Calculated properties

crystal; space group; system; theory; remark; result
the aqueous reaction HF + Ti(OH)3(OSiF3) → SiF4 + Ti(OH)4; -; undissociated molecules at 1 mol/L in pure water, no explicit solvent; PBE0-D3(BJ)/SMD//B3LYP-D4; "checked against only a few measurements; the continuum hydrates HF too weakly"; reaction free energy at 25 °C 6.8 kJ/mol
reaction MoF5* + Al* → MoF4* + AlF* on Mo(110) precovered with 14.3 Al per nm²; -; slab cell with a surface area of 1.12 nm²; rev-vdW-DF2; "this method missed its lab check on clean surfaces' barriers; an adsorbed state may be short-lived; it may split as it lands"; activation barrier with respect to the separately adsorbed reactants 0.52 eV
monoclinic hafnia; -; N-on-O substitution next to a S-on-O substitution, charge state 0, total spin 1/2, O sites with CN = 4 (avg. O–Hf 2.20 Å) and CN = 3 (avg. 2.08 Å), point group ≈ C1; r2SCAN on HSE06 geometries; this charge is never the stable one; "N↑ − N↓ summed over all Hf atoms 0.04 electrons; N↑ − N↓ summed over all N atoms 0.43 electrons; N↑ − N↓ summed over all O atoms 0.14 electrons; N↑ − N↓ summed over all S atoms 0.37 electrons"
clean β-Si3N4(0001) surface; -; "C atom (in C4F5; bonded to F and 2 C, and to N of the surface) of reacted octafluorocyclobutane (split into C4F5 (on N and Si) and 3 × F (on Si)), 0.67 nm⁻² coverage"; HSE06 ΔSCF on r2SCAN+rVV10 geometries; "its lab check passed, but had no case like this; the surface is metastable, as it has a lower form; other products may be lower"; binding energy Eb of the carbon 1s level with respect to the vacuum level of the surface without adsorbates (calibrated to one measured line) 295.25 eV
orthorhombic PZO; -; Cr-on-Pb substitution, Wyckoff 4g site, 4 O neighbours at a mean 2.50 Å, under the growth conditions most favourable to it, Δμ_Cr = -2.4 eV, Δμ_Pb = 0 eV; r2SCAN with HSE06 band edges; not checked against measurements; "defect formation energy ΔHD,q (q = -3, EF = EV) 13.21 eV; formation energy (EF = Eg/2) 1.62 eV"
bare Ag(111); -; reaction CoCp(CO)2 → Co(C5H5)(CO)* + CO* (dissociative adsorption), 1.15 nm² cell; r2SCAN+rVV10; -; "TS bond length of the Co–C bond that is cleaved 2.69 Å; lower bound on the TS imaginary frequency 140 cm-1"
F/Si(100)-(2×1) (two F per dimer, one on each atom); -; one impact of a neutral 25 eV Kr atom, polar angle 0°, aim 0.1 Å from highest Si, trajectory clearing F at 1.5 Å above the top by 0.59 Å and Si at the top by 0.10 Å, T_slab = 0 K, depth origin at the host's highest atom, positive downward; r2SCAN molecular dynamics; one trajectory, not a mean; "ΔPE at 1.3 fs -0.01 eV; ΔPE at 9.8 fs 0.13 eV; ΔPE at 18.5 fs 1.54 eV; ΔPE at 27.9 fs 5.66 eV; ΔPE at 40.4 fs 2.61 eV; ΔPE at 54.2 fs 4.83 eV"
a-InZnO (In:Zn = 2:1); -; Zn atom (bonded to 4 O at 1.94 to 2.03 Å), no defects, quench #4; HSE06 on r2SCAN geometries; "such values missed their lab check; a learned potential made the glass"; ⁶⁷Zn quadrupolar coupling constant C_Q 11.3 MHz
C_i near the SiO2/4H-SiC(0001) and (000-1) interfaces (structure model 3); -; distance 0.6 Å into a-SiO2 from interface 2 with C-face 4H-SiC (000-1), bonding: 1 C + 1 O (q = +2), 1 C + 1 H + 1 O + 1 Si (q = -2); r2SCAN; "one site in one model; includes a wider rearrangement of the stack; the same calculation in HSE06 missed its lab check"; U_eff = E(q+1) + E(q−1) − 2E(q) at q = +1 -0.46 eV
gas-phase reaction SiHF2CH3 + HF → SiHF3 + CH4; -; -; transition-state theory with Eckart tunneling on PW6B95-D3(BJ)//ωB97X-D3(BJ); the same calculation in ωB97M-V missed its lab check on rates; "log10 k_HPL at 100 °C (k in cm³/molecule/s) -31.5; log10 k_HPL at 200 °C (k in cm³/molecule/s) -27.8; log10 k_HPL at 300 °C (k in cm³/molecule/s) -25.2; log10 k_HPL at 400 °C (k in cm³/molecule/s) -23.4"
the transition state of the gas-phase silylation SiH(N(CH3)2)3 + Si2H6 → CH3N(CH3)SiH(SiH3)N(CH3)CH3 + SiH3N(CH3)2; -; singlet path; ωB97X-D3(BJ); -; "breaking silicon–nitrogen bond distance 1.89 Å; Si-N Mayer bond order (breaking bond) 0.71; Si···Si distance (breaking bond) 2.63 Å; MBO(Si–Si) for the bond being broken 0.57; silicon–silicon separation in the developing bond 3.05 Å; forming-bond Si-Si bond order (Mayer) 0.27"
[Hf(C6H5O)(OH)(H2O)6]2+ cation in aqueous media; -; "dodecahedral, singlet, ligand bound by 1 phenolic O; ligand, in any protonation state: phenolate"; B3LYP-D4/C-PCM with no outer waters; -; "Hf–O_phenolic distance 2.013 Å; Hf–O(hydroxide) bond distance 2.011 Å; distance from Hf to the nearest coordinated water oxygen 2.278 Å; maximum Hf–O(water) bond length 2.372 Å"
Mo3Si; Pm-3n; B trapped at a vacancy of Mo, B next to 2 Si and 6 Mo, including the vacancy's formation, B taken from α-rhombohedral B, removed Mo referred to the pure element; r2SCAN+rVV10 on rescaled r2SCAN geometries; not checked against measurements; heat of solution without zero-point correction 2.38 eV
a-InGaO (In:Ga = 2:1); -; "Ga atom (neighbours O at 1.83, 1.86 and 1.91 Å; H at 1.53 Å; nearest metal In at 3.01 Å; 1.53 Å from the defect) at an O vacancy holding two H (charge 0; as two H on metals; the missing O was bonded to 2 In and 2 Ga; nearest metals In at 1.9 Å, Ga at 2.1 Å, In at 2.1 Å, Ga at 2.9 Å and Ga at 3.4 Å)"; LAK ΔSCF on r2SCAN geometries; "not checked against measurements; a learned potential made the glass; includes a lasting rearrangement of the glass"; Ga 2p core-level shift (CLS) from the mean Ga binding energy in the pristine film -0.40 eV
amorphous In-Ga oxide (In:Ga = 1:2); -; "O atom (bonded to 3 Ga; 2.87 Å from the defect) at an O vacancy holding one H (charge +1; as H on metal; the missing O was bonded to 1 In and 3 Ga; nearest metals Ga at 1.9 Å, Ga at 1.9 Å, Ga at 2.2 Å, In at 2.3 Å and Ga at 3.4 Å)"; LAK on r2SCAN geometries; "such values missed their lab check; a learned potential made the glass"; ¹⁷O quadrupole coupling constant (C_Q) -4.65 MHz
bare Re(0001); -; ordered monolayer of the phosphonic acid C6H7O3P (R-PO(OH)2 → RPO3H* + ½ H2, R = phenyl), 3.81 molecules per nm², 2 per cell; r2SCAN+rVV10 on rev-vdW-DF2 geometries; not checked against measurements; "per-molecule reaction energy ΔEr (from the uncoated surface and gaseous reactant, ΔEr < 0 favorable) -2.85 eV; φ (uncoated substrate) 5.18 eV"
the gas-phase dissociative ionization e⁻ + Fe(CO)4(PMe3) → Fe(CO)4 + PMe3⁺ + 2 e⁻; -; -; r2SCAN-D4//ωB97X-D3(BJ); "not checked against measurements; the double hybrid and the other functionals disagree; a ground state's spin is unsure"; thermochemical threshold Eth(0 K) 9.87 eV
RhAl (rhodium aluminide); Pm-3m, no. 221; Ir-on-Al substitution; r2SCAN; not checked against measurements; heat of solution of iridium (references: bulk Ir and bulk Al) 3.42 eV
amorphous Ta50N32O18 with one Ta atom replaced by Ga; -; site-averaged; r2SCAN; "not checked against measurements; a learned potential made the glass; other atoms move most in some hops; some hops don't start from their lowest state; some hops end in hardly any well; sites were chosen for an easy hop of the host's atom"; vacancy exchange barrier with a neighboring Ta vacancy 0.78 eV
gas-phase ligand exchange Rh(EtCp)(chd) + AlH3 → RhH(chd) + AlH2(EtCp); -; chd: 1,3-cyclohexadiene; ωB97M-V//ωB97X-D3(BJ); not checked against measurements; "ΔH_rxn at 298 K 149.2 kJ/mol; Gibbs free energy change for the reaction at 100 °C and 1 bar 128.8 kJ/mol; Gibbs free energy change for the reaction at 200 °C and 1 bar 122.7 kJ/mol; Gibbs free energy change for the reaction at 300 °C and 1 bar 116.5 kJ/mol; Gibbs free energy change for the reaction at 400 °C and 1 bar 110.2 kJ/mol"
(110) face of rutile SnO2 without adsorbates; -; reaction Sn* + TaF5(g) → [1 Ta in Sn's place, with 1 F adsorbed]* + SnF4(g) at a top Sn atom (originally bonded to 5 O), 1.29 nm² slab cell; RPBE//r2SCAN+rVV10; "not checked against measurements; sensitive to the slab's thickness"; ΔE_rxn of the conversion 1.17 eV
isolated Zn adatom on H-covered Ru(0001) (1 ML H, fcc sites); -; before reaction with the surface; PBEsol; the same calculation in r2SCAN+rVV10 missed its lab check; Eb = E_slab + E_atom − E_slab+atom 0.69 eV
the reaction MoO2Cl2* + SiI3* → MoO2Cl* + SiClI3* on Si-terminated Mo5Si3(110); -; -; optB88-vdW//rev-vdW-DF2; "the same calculation in rev-vdW-DF2 missed its lab check; close to its periodic image, so may depend on the cell's size; the barrier may be far too high, as the top wasn't joined to the reactant; no saddle, as the path falls straight to the products"; E_max(proposed path) − ΣE(separately adsorbed reactants) 0.34 eV
the aqueous cleavage of the Si-N bond of Si(NH2)(OH)2-NH2 (a cluster model of silicon nitride) by H2PO4⁻; -; 3 further explicit waters, etchant at 1 mol/L, an alternative to the lowest path found, associative path; PBE0-D3(BJ)/SMD//B3LYP-D4; "this method missed its lab check; ωB97M-V's Si-N barriers are far below those from measured etch rates"; largest free energy barrier at 25 °C measured from the reactants or any preceding minimum 28.1 kJ/mol
Ta; Im-3m; V on Ta's site at the 1/2⟨111⟩ 71° mixed dislocation, Burgers vector 1/2⟨111⟩, line along ⟨111⟩, glide plane (110), one defect per 8.5 Å of line; PBEsol; -; "shortest bond length of V at the dislocation core 2.47 Å; net charge of V at the dislocation core from Löwdin population analysis 0.33 e; lowest-energy site to core center distance 1.4 Å; ΔV/V (Voronoi) of its most favorable site in the clean core -4.4 %"
beta-gallium(III) oxide; -; Li-on-Ga substitution next to an O-site vacancy, charge +2, spin 1, on the Ga site with 4 O at a mean 1.84 Å and the O site with 3 Ga at a mean 1.91 Å, about Cs symmetry, nucleus: Ga with 4 O at 1.83 to 1.87 Å, 3.31 Å from the atom with the most spin, mean of 2 alike; r2SCAN on HSE06 geometries; -; "⁶⁹Ga quadrupolar coupling constant CQ 17.8 MHz; Voronoi spin population of the atom -0.002 electrons"
CuAu-ordered Ga0.5Al0.5As; -; Rh-on-Al substitution, chemically ordered alloy; r2SCAN; -; "Bader charge of the Rh atom in charge state +2 -0.04 e; Bader charge of the Rh atom in charge state +1 -0.04 e; Bader charge of the Rh atom in charge state -1 -0.01 e; Bader charge of the Rh atom in charge state -2 -0.14 e"
aqueous oxidation of the Si-Si bond of SiF-Si across the dimer of a nine-atom cage cut from Si(100) and capped with H (a cluster model of silicon) by HO2⁻; -; stepwise oxidative pathway, 1 M etchant, 3 added explicit waters; ωB97M-V/SMD//B3LYP-D4; this method missed its lab check; "ΔEel(separated reactants → intermediate adduct) -78.5 kJ/mol; second-TS electronic energy referenced to the separated reactants, Si-O forms, Si-Si breaks, O-O breaks and H transfer -52.8 kJ/mol"
wurtzite gallium(III) nitride; -; B-on-Ga substitution next to a Be-on-Ga substitution, net magnetization 1 μB (q = 0), 0 μB (q = -1); r2SCAN; "the pair isn't bound at some charges; from an extrapolated curve; such barriers missed their lab check, and real ones can be far lower"; "Marcus barrier for electron capture in charge state 0 0.33 eV; classical barrier for hole capture at charge state -1 (configuration-coordinate diagram) 0.07 eV; Marcus barrier for hole capture in charge state -1 0.06 eV"
BN; F-43m; La on B's site, charge +2, no free-carrier scattering, 1e20 defects/cm³; HSE06 (partly with r2SCAN force constants) + T-matrix and Boltzmann transport; "the same calculation in r2SCAN missed its lab check on dopants that give free carriers; the defect's scattering is probably a little low; from a small supercell, whose images affect the defect strongly"; lattice thermal conductivity κL at room temperature including only the force-constant perturbation of the defect 423 W m⁻¹ K⁻¹
monolayer CdCl2 on monolayer ZrSe2 (parallel, AbC BcA stacking); -; stacking written from the bottom layer up, anion sites capitalized, lattice mismatch fully accommodated by strain; LDA; not checked against measurements; "valence band maximum with respect to the top-surface vacuum level -5.658 eV; vacuum-aligned CBM (top-side vacuum reference) -5.373 eV"
the reaction SiH2Cl2* → SiH2Cl* + Cl* on Si-terminated IrSi(011) (axes b < a < c) precovered with 8.9 Cl per nm²; -; 1.57 nm² cell; harmonic transition-state theory on RPBE//rev-vdW-DF2; "the layer rearranges into a higher form than its reference, and a lower one may exist; the reactant is unbound in this method, so this means little"; "log10(kf/s⁻¹) at 200 °C -10.1; log10(kf/s⁻¹) at 300 °C -6.4; log10(kf/s⁻¹) at 400 °C -3.8"